crystal; symmetry; system; method; remark; substitution energy [eV]
triclinic CaFeP2O7; P-1, #2; substitutional germanium impurity at the phosphorus site (site 1 of 2), 1/8 substitution; r²SCAN; doubtful: it includes the strain energy of another functional's geometry; 2.05